DFT results

Formula	Symmetry	System	Functional	Remark	Result
hexagonal ReIr3	P63/mmc, No. 194	-	OFR2	doubtful	D(E) averaged from about 0.2 eV below to about 0.2 eV above EF 0.805 states/eV per atom
rhombohedral ordered Sn0.25Si0.25Ge0.5	R3m, No. 160	-	rev-vdW-DF2	-	D(E) averaged from about 0.2 eV below to about 0.2 eV above EF 0.063 states/eV per atom
cubic Zr3Zn	Pm-3n, No. 223	-	DFT (PBEsol)	-	D(E) averaged from about 0.2 eV below to about 0.2 eV above EF 0.875 states/eV per atom; G_Hill 57.40 GPa; aggregate Young's modulus Y (VRH) 145.8 GPa; second-order elastic constant C11 206.3 GPa; second-order elastic constant C12 55.29 GPa; second-order elastic constant C44 47.73 GPa
cubic Rh2GaGe	Fm-3m, No. 225	-	revTPSS	-	D(E) averaged from about 0.2 eV below to about 0.2 eV above EF 0.917 states/eV per atom; ⟨vF⟩ 2.779 10⁵ m/s
orthorhombic TaB	Cmcm, No. 63	+0.8% (001) biaxial strain	DFT-LDA	-	D(E) averaged from about 0.2 eV below to about 0.2 eV above EF 0.217 states/eV per atom; ⟨vF⟩ 6.549 10⁵ m/s; energy relative to the unstrained structure 2.732 meV/atom; average in-plane stress (tensile positive) 4.946 GPa
tetragonal CaY2SnC	P4/mmm, No. 123	-	r2SCAN meta-GGA	-	D(E) averaged from about 0.2 eV below to about 0.2 eV above EF 0.100 states/eV per atom; ħω_p (directional average) 1.593 eV; intraband plasma energy for polarisation parallel to the basal plane 1.529 eV; ωp ∥ c 1.714 eV; ⟨ρλ⟩ (orientational average) 101.5 10⁻¹⁶ Ω m²; basal-plane ρλ 107.3 10⁻¹⁶ Ω m²
hexagonal ordered CaCuAs0.5Sb0.5	P-6m2, No. 187	+2.4% biaxial strain in (10-10), no Poisson relaxation	r2SCAN+SOC	-	D(E) averaged from about 0.2 eV below to about 0.2 eV above EF 0.133 states/eV per atom; energy relative to the unstrained structure 10.61 meV/atom; average in-plane stress (tensile positive) 3.106 GPa
MgWPt2	P4/mmm	-	HSE06 hybrid DFT	-	D(E) averaged from about 0.2 eV below to about 0.2 eV above EF 0.430 states/eV per atom
tetragonal TaSi	I41md, No. 109	-	r2SCAN meta-GGA	-	D(E) averaged from about 0.2 eV below to about 0.2 eV above EF 0.791 states/eV per atom; ⟨vF⟩ 2.468 10⁵ m/s
FeCo2AlC	P4/mmm	-1% biaxial strain in the (100) plane	HSE06 hybrid DFT	-	D(E) averaged from about 0.2 eV below to about 0.2 eV above EF 0.071 states/eV per atom; spin polarization near the Fermi level 37.25 %; maximum spin magnetic moment on a single atom 2.571 μB
cubic TiIrAgCu	F-43m, No. 216	-	HSE06 hybrid DFT	-	D(E) averaged from about 0.2 eV below to about 0.2 eV above EF 0.527 states/eV per atom; ⟨vF⟩ 5.069 10⁵ m/s
tetragonal ZrVAg	P4/nmm, No. 129	at a pressure of 2.5 GPa	SCAN	-	D(E) averaged from about 0.2 eV below to about 0.2 eV above EF 0.788 states/eV per atom
orthorhombic ordered Ti0.25Hf0.25Zr0.5	Cmmm, No. 65	-	DFT (PBEsol)	-	D(E) averaged from about 0.2 eV below to about 0.2 eV above EF 1.544 states/eV per atom; ⟨vF⟩ 4.027 10⁵ m/s; G_Hill 36.62 GPa; aggregate Young's modulus Y (VRH) 98.16 GPa; ħω_p (directional average) 6.111 eV; ⟨ρλ⟩ (orientational average) 5.885 10⁻¹⁶ Ω m²
Au2Cu	I4/mmm	-	DFT-LDA	-	D(E) averaged from about 0.2 eV below to about 0.2 eV above EF 0.262 states/eV per atom; ⟨vF⟩ 10.71 10⁵ m/s
rhombohedral ordered InAs0.25Sb0.75	R3m, No. 160	lattice fixed to that of In4PSb3	DFT-LDA	-	D(E) averaged from about 0.2 eV below to about 0.2 eV above EF 0.042 states/eV per atom
orthorhombic HfW2Si6	C222, No. 21	-	HSEsol	doubtful: the average over energy may be far from the value at the Fermi level itself, and can even change the other way	D(E) averaged from about 0.2 eV below to about 0.2 eV above EF 0.148 states/eV per atom